La₄Ti₃O₁₂ in R3̄, Hf_Ti defect (site 2 of 2), 1 of 6 replaced; r2SCAN+D3(BJ)-ATM; substitutional energy -0.57 eV
MnAl₆ in Cmcm, Cd_Mn defect, 1 of 6 replaced; LDA; DOS near E_F (about ±0.4 eV) 0.358 states/eV per atom
KSb₄F₁₃ in I4̄, V_F⁰ defect (site 3 of 4), pure-element reservoirs, 36-atom supercell; GGA-PBEsol; energy of formation 4.63 eV
Pt3AgGa2 in P4/mmm, (110) surface, 6.1 Å film; TASK; DOS near E_F (about ±0.2 eV) 0.272 states/eV per atom
Ti₃CuGa₃ (100) surface in C2/m, thickness t = 9.8 Å; GGA-PBEsol; DOS near E_F (about ±0.2 eV) 0.980 states/eV per atom
RhPt₂B (100) surface in Pmmn, thickness t = 6.9 Å; SG4; E_vac − E_F 4.84 eV
HfTiPt₃ in Cmcm; SCAN (remark: doubtful: it includes the strain energy of another functional's geometry); enthalpy of formation -1.22 eV/atom
Sr₃InO in P6₃/mmc; mBEEF; DOS near E_F (about ±0.2 eV) 0.750 states/eV per atom
Al₂S₃ in C2/m, Al_S⁰ defect (site 3 of 3), 60-atom simulation cell, Al-rich chemical potentials; GGA-PBEsol; energy of formation 2.21 eV
LaNiCuSi₂ (100) surface in I4̄m2, thickness t = 4.1 Å; GGA-PBEsol; specific surface energy 1.60 J/m2
NbIr in Pmma, Cu_Nb defect (site 2 of 2), 1 of 12 replaced; r²SCAN; substitutional energy 1.17 eV
BaCaCdPAs (100) surface in Cmc2₁, thickness t = 6.5 Å; HSE; mean nearest-neighbor separation 2.754 angstrom; extent of the slab's atomic coordinates along the surface normal 4.947 angstrom; shortest interatomic contact 2.505 angstrom
NbRh, (101) film, about 11 Å thick, with Zr for the outermost Nb; HSE; DOS near E_F (about ±0.2 eV) 0.626 states/eV per atom
LaAu₆ (100) surface in C2/c, thickness t = 7.7 Å; GGA-PBEsol (remark: doubtful); DOS near E_F (about ±0.2 eV) 0.286 states/eV per atom
VFe₄AlSi₂ in R3̄m, Ta_V defect, 1 of 4 replaced; r²SCAN; substitutional energy 0.66 eV
FeRh₅Pt₄ in P4/mmm, Ni_Pt defect (site 2 of 2), 12.5% Ni substitution; PBEsol+DMFT (remark: not the ground state); largest persistent d-electron local moment in the paramagnet 2.098 Bohr magnetons; largest instantaneous d-electron local moment 2.561 Bohr magnetons
Ru2Rh3Pt4 in C2/m, (100) surface, 10.9 Å film; mBEEF; E_vac − E_F 5.16 eV
Ca2Pd6As3 in P-62m; SevenNet-0 (machine-learned potential); average volume per atom 19.1 Å³ per atom
Li₃LaAs₂ (101̄0) surface in P3̄m1, thickness t = 11.2 Å; HSE; specific surface energy 1.14 J/m2
Ag₃Sn, (0001)-oriented slab, thickness: approx. 7 Å; GGA-PBEsol; a-axis lattice constant 5.934 angstrom; mean nearest-neighbor separation 2.932 angstrom; vertical height h between the lowest and highest atoms 4.920 angstrom
montebrasite (LiHAlPO₅), Si_Al defect (site 1 of 2), 1 of 4 replaced; GGA-PBEsol; computed maximum gap around the Fermi energy 4.548 eV; computed energy gap between occupied and unoccupied states 0.000 eV
Co₂PdNi (112̄0) surface in P6̄m2, thickness t = 6.4 Å; vdW-DF2 (remark: doubtful: it includes the strain energy of another functional's geometry); specific surface energy 1.40 J/m2
LiLa₂FeO₆ in R3̄, Pt_Li defect, 1 of 4 replaced; r2SCAN+rVV10 (remark: not the ground state); substitutional energy 2.96 eV
Ba₃NF₃ (010) surface in P2₁/m, thickness t = 4.0 Å; r²SCAN; ionization potential (IP) 2.26 eV
beta-MgMoO₄; GGA-PBEsol; enthalpy of formation -2.34 eV/atom; vs measured: formation enthalpy -1400.1 kJ/mol (298 K)
TaNbSi₂P₂ in P4mm; HSE; DOS near E_F (about ±0.4 eV) 0.186 states/eV per atom
Ta4GaTe3SeS4 in R3m; PET-MAD-S 1.6 (machine-learned potential); isotropic shear modulus μ (Hill approximation) 19.25 GPa; VRH-averaged elastic modulus E 51.65 GPa; ω_max(Γ) of the simulation cell 364.6 cm⁻¹; Hill-averaged Poisson ratio 0.342; longitudinal wave velocity of the polycrystalline aggregate 3.303 km/s; transverse elastic wave velocity in the polycrystal 1.620 km/s
Ti₃AgCu₄ in Pmm2, V_Ag⁰ defect, supercell size: 32 atoms; HSE; DOS near E_F (about ±0.4 eV) 0.580 states/eV per atom
Tl₄ZrTe₄ (110) surface in C2/m, thickness t = 8.1 Å; HSE; electron affinity χ 3.31 eV
CdHg₄S₂Se₃ (010) surface in Imm2, thickness t = 8.5 Å; PET-OMat-S+D3(BJ) (machine-learned potential); specific surface energy 0.33 J/m2
Nb2Co2In in P4/mbm, (100) surface, 3.5 Å film; PET-OMat-S (machine-learned potential); specific surface energy 1.97 J/m2
Ti₄NiZn (110) surface in P4/mmm, thickness t = 8.4 Å; r2SCAN+rVV10; E_vac − E_F 4.13 eV